Simulation summary

Crystal  Symmetry  System  Theory  Remark  Result
amorphous Rh80Al20  -  melt-quenched  GGA-PBEsol  one sample is partly crystalline; a learned potential made the glass  DOS at the Fermi level 1.2 states/(eV atom)
WC  P-6m2  Cu on W's site, rich limits set by the pure elements or spontaneous vacancies, ignoring other compounds  r²SCAN  not checked against measurements  Cu impurity formation energy in the W-rich limit, referenced to bulk Cu 4.64 eV; Cu impurity formation energy in the C-rich limit, referenced to bulk Cu 4.18 eV